{"compound": "Gd3Ga5O12", "space_group": "Ia-3d", "system": "interstitial Mn", "method": "r2SCAN meta-GGA", "remark": "with the framework broken", "E_b of one added Mn atom [eV]": -4.52}
{"compound": "Ba2Y2O5", "space_group": "C2/m", "system": "manganese in an interstitial position", "method": "r2SCAN meta-GGA", "remark": "for that concentration alone, with the framework broken", "E_b of one added Mn atom [eV]": -3.29}